Computed values

[PET-OMat-S (machine-learned potential)] PbCd2Hg2Se5 [I-4m2]: enthalpy of formation = -0.39 eV atom⁻¹
[RPA@r2SCAN] Ru2ZrGe [P4/mmm, no. 123]: enthalpy of formation = -0.59 eV atom⁻¹
[r2SCAN+SOC] Pd4La2MgLi3 [C222, no. 21]: enthalpy of formation = -0.59 eV atom⁻¹
[HSE06] K3NaTe2 [P-4m2]: enthalpy of formation = -1.09 eV atom⁻¹